First-principles data

Crystal  Functional  Remark  ΔE_rxn (species adsorbed separately) [eV]
the reaction CNH2* → CNH* + H* on Si-terminated NiSi2(111)  RPBE//rev-vdW-DF2  not checked against measurements  -0.03